First-principles data

formula	space group	system	functional	result
tetragonal RuNi3CuAl5	P4mm	-	LDA	mean density of states in a window of roughly ±0.2 eV centred on EF 0.327 states/eV per atom
CoPt2NiSi4	Pm	at 1.5 GPa	LDA	mean density of states in a window of roughly ±0.2 eV centred on EF 0.294 states/eV per atom
orthorhombic Sn2GeSi	Pmm2	+1% biaxial strain in the (001) plane	r²SCAN+D3(BJ)	mean density of states in a window of roughly ±0.2 eV centred on EF 0.034 states/eV per atom; energy relative to the unstrained structure 1.691 meV/atom; mean in-plane stress σ∥ (positive = tensile) 0.983 GPa
orthorhombic ZrTi3Si4	Pmmm	-	PBEsol	mean density of states in a window of roughly ±0.2 eV centred on EF 0.580 states/eV per atom